First-principles data

Formula, Space group, Case, Theory, Remark, Result
α-cristobalite SiO2(101) with 4.9 single silanols per nm², -, "reaction Ta-O-H* + SiH3(NiPr2) → Ta-O-SiH3* + HNiPr2 (next cycle's ligand exchange; following O-H* + TaCl5 → O-TaCl4* + HCl and then O-TaCl4* + H2O → O-TaCl3(OH)* + HCl and then O-TaCl3(OH)* + H2O → O-TaCl2(OH)2* + HCl and then O-TaCl2(OH)2* + H2O → O-TaCl(OH)3* + HCl and then O-TaCl(OH)3* + H2O → O-Ta(OH)4* + HCl; the grafted Ta is bonded to one O and one OH of the surface), 1.63 nm² cell", HSE06-D3(BJ)//r2SCAN+rVV10 with a ωB97M-V cluster correction, r2SCAN+rVV10 missed its lab check on barriers; a barrierless path may exist; a higher saddle may lie on the way; the saddle covers only a later part of the step, barrier height relative to the starting point of the path 0.00 eV; E(TS) − E(separated reactants) -1.03 eV; overall energy barrier including desorption (largest rise from any state to a subsequent one) 0.55 eV
non-crystalline Ga-Zn oxide of metal composition Ga:Zn = 1:2, -, "O atom (bonded to 1 Ga and 3 Zn at 1.91 to 2.09 Å), quenched structure 3, no defects", r2SCAN with semicore states, such values missed their lab check; a learned potential made the glass, oxygen-17 quadrupolar coupling C_Q -3.87 MHz
gaseous GePhCl3, -, name: trichloro(phenyl)germane, binary-encounter-Bethe (BEB) theory on G0W0 levels//ωB97X-D3(BJ), not checked against measurements, Maxwellian electron-impact ionization rate coefficient at T_e = 2 eV 5.8e-16 m³/s; Maxwellian electron-impact ionization rate coefficient at T_e = 3 eV 5.1e-15 m³/s; Maxwellian electron-impact ionization rate coefficient at T_e = 5 eV 3.5e-14 m³/s; Maxwellian electron-impact ionization rate coefficient at T_e = 10 eV 1.9e-13 m³/s
bixbyite In2O3, -, "nearest-neighbor C_O–Ti_In pair, q = +1, point group C1", HSE06 at r2SCAN's lattice, -, length of the defect's C-O bond 1.487 angstrom
trigonal V2N, "P-31m, #162", "Cd diffusion via vacancies, on the V sublattice, in a pair with one V vacancy", r²SCAN, this method missed its lab check, diffusion activation energy at constant vacancy concentration 2.25 eV
amorphous Ga2O3, -, "H atom (neighbours Ga at 1.70 Å (which has 4 O), Ga at 1.71 Å (2 O); nearest O at 2.37 and 2.58 Å) at an O vacancy holding one H (charge 0; as H on metal; the missing O was bonded to 3 Ga; nearest metals Ga at 1.9 Å, Ga at 2.2 Å, Ga at 2.3 Å, Ga at 3.0 Å and Ga at 3.5 Å)", r²SCAN, a learned potential made the glass; this form is never the stable one in HSE06, l = 0 component of the spin population in the atom's PAW augmentation sphere 0.025 electrons
cubic W, "Im-3m, #229", "V on W's site at the 1/2⟨111⟩ screw dislocation, b = 1/2⟨111⟩, line direction ⟨111⟩, defect spacing of 8.2 Å along the line", RPBE on PBEsol geometries, the same calculation in r2SCAN missed its lab check, binding energy to the dislocation (positive = attractive) 0.04 eV
RhCl(PF3)2* → Rh(PF3)2* + Cl* on Rh(111) already carrying 23.5 × 10¹⁴ B adatoms/cm², -, in-plane cell area 1.57 nm², optB88-vdW//rev-vdW-DF2, "the same calculation in rev-vdW-DF2 missed its lab check on clean surfaces' barriers; the layer has a lower arrangement that the search missed; the surface itself rearranges; the search may have missed a lower arrangement of the layer; no saddle, and the path may rise further", "E_a,app along the proposed path (gas-phase reactant as reference) -4.00 eV"
MgO(100) surface without adsorbates, -, "one impact of a neutral 35 eV Ar atom, incident along the normal, aimed at a point 0.1 Å from the middle of the widest gap between the top atoms, on a line that passes 1.40 Å from O at the top and 1.45 Å from Mg at the top, slab at 0 K, depths below the host's highest atom, negative above it", r2SCAN molecular dynamics, "the total energy wasn't well conserved; one trajectory, not a mean", potential energy change at 1 fs -0.05 eV; potential energy change at 6 fs -0.04 eV; potential energy change at 11 fs 0.23 eV; potential energy change at 16 fs 1.98 eV; potential energy change at 21.4 fs 8.89 eV; potential energy change at 25.1 fs 14.91 eV
ordered Hf0.5Zr0.5O2, "Pc, #7", "nearest-neighbor F_O–H_i pair, at an O site coordinated by 1 Hf and 2 Zr (mean distance 2.11 Å), magnetic moment 1 μB in charge state +1 and 0 μB in charge state 0, metastable configuration in charge state +1", r²SCAN, one charge is never the lowest (negative U); such values missed their lab check, "ħΩ (charge +1, +1/0 configuration coordinate) 30 meV; reorganization energy in charge state 0, from the optimized geometry of charge state +1 1.83 eV; dimensionless Huang–Rhys coupling constant S for the defect relaxing in charge state 0 from its charge +1 geometry 43; ħΩ (charge 0, +1/0 configuration coordinate) 39 meV; emission linewidth at 0 K for electron capture by the +1 charge state 0.60 eV"
orthorhombic RhSi, "Pnma, #62", "Cl_i, alternative low-energy site, Cl kicks out a host Si atom and occupies its site, coordinated by 6 Rh and 1 Si, 0.48 Å from the nearest ideal Si position, with host Si displaced off-lattice", r²SCAN, "rough, from a coarse k-mesh", Ω_rel 20.6 Å3
"hydroxylated monoclinic HfO2(-111), with 2.3 terminal OH and 2.3 bridging OH per nm²", -, "band of the torsion of OH bonded to Hf (mixed with the motion of the slab's own bonds; one mode per cell) at the reacting site before the step O-H* + RuCp2 → O-Ru(C5H5)* + CpH, 1.3 nm² cell", PBEsol, "not checked against measurements; less sure, as it couples to atoms that were held; rough, from few k-points", sum of the two in-plane components of the infrared intensity per cell 88 km/mol